Computed values

Crystal & Symmetry & Theory & Magnetic moment [μB per atom] \\
\hline
MnCuGa2 & P4/mmm, #123 & MS2 & 0.62 \\